Task: estimate the r²SCAN+rVV10 result for tellurium-doped HfO2 in the polar Pca2_1 phase, Te on 3.12% of cation sites (0 GPa, Hf31TeO64 quasirandom supercell, single configuration).
Answer: average Bader charge per Te atom 2.49 e, average Bader charge per Hf atom 2.73 e and average Bader charge per O atom -1.36 e